Calculated properties

Formula  Method  Remark  Result
Zr2Si on Si(001), with segregated Ga  r²SCAN with HSE06 band edges  this method failed its lab check  Schottky barrier to the conduction band 0.38 eV; Schottky barrier to the valence band 0.73 eV
face-centered cubic Rh(100)/sodalite-type Ca₄Al₆O₁₃(100) Schottky contact  r²SCAN+rVV10 with HSE06 band edges  this method failed a lab check: a barrier's change between two metals on one substrate  Schottky barrier to the conduction band 3.26 eV; Schottky barrier to the valence band 2.34 eV
ZrGe₂/In₂AsP(001)  r²SCAN with HSE06 band edges  this method failed a lab check: a barrier's change between two contacts on one III–V crystal; this method failed a lab check: a barrier's change between two nitrides or other such compounds on Si or Ge  Schottky barrier to the conduction band 0.04 eV; Schottky barrier to the valence band 0.72 eV
V₂AlC/AlN(0001)  r²SCAN with HSE06 band edges  this method failed its lab check  Schottky barrier to the conduction band 3.23 eV; Schottky barrier to the valence band 2.38 eV
crystalline NbW on amorphous HfO2 with 4.5 O/nm² between them  DFT (r2SCAN)  a learned potential made the glass; this method failed its lab check  effective work function 4.082 eV
cubic FeSi(100) covered by cubic HfN(100)  r²SCAN+rVV10  this method failed a lab check: work of separation  ideal work of separation 4.36 J m-2
SrW/amorphous ZrO₂ interface  DFT (r2SCAN)  a learned potential made the glass; this method failed a lab check: effective work function on HfO₂  effective work function 3.564 eV
ZrCu₅/InGaAs₂(110)  DFT (r2SCAN)  -  specific interface energy γi 0.60 J m-2